At the r²SCAN+U level, distorted trirutile CrO6Ta2 shows a magnetization M of 0.00 μ_B/atom.
At the PBE level, B4Cr3S12Y (space group R32, rhombohedral) shows a magnetization M of 0.00 μ_B/atom.
At the r2SCAN level, Bi2Ni3S2 (space group F222, orthorhombic) shows a magnetization M of 0.00 μ_B/atom.
According to r2SCAN, PRuTi (space group Pnma, orthorhombic) has a magnetization M of 0.00 μ_B/atom.
According to r²SCAN+U, CaCoO2 (space group R-3m, rhombohedral) has a magnetization M of 0.00 μ_B/atom.
According to r2SCAN, LiO3Tc (space group R3c, rhombohedral) has a magnetization M of 0.00 μ_B/atom.
According to r2SCAN, Al4GdLuSc2 (space group P4/mmm, tetragonal) has a magnetization M of 0.90 μ_B/atom.
At the r2SCAN level, InS2Tl (space group R-3m, rhombohedral) shows a magnetization M of 0.00 μ_B/atom.
At the r²SCAN+rVV10 level, As3Ca (space group P-1, triclinic) shows a magnetization M of 0.00 μ_B/atom.
According to r2SCAN, F6K3Lu (space group Fm-3m, cubic) has a magnetization M of 0.00 μ_B/atom.
According to r²SCAN+rVV10, CoAsS3 (space group Pnma) has a magnetization M of 0.00 μ_B/atom.
According to PBE, half-Heusler AsIrTi (space group F-43m, cubic) has a magnetization M of 0.00 μ_B/atom.
According to r2SCAN, MnSb4Ti (space group I422, tetragonal) has a magnetization M of 0.52 μ_B/atom.
According to r2SCAN, Bi2Ca (space group Cmcm, orthorhombic) has a magnetization M of 0.00 μ_B/atom.
According to r2SCAN, BIrY (space group Pnma, orthorhombic) has a magnetization M of 0.00 μ_B/atom.
At the r²SCAN+rVV10 level, MnNPTh (space group P4/nmm, tetragonal) shows a magnetization M of 0.00 μ_B/atom.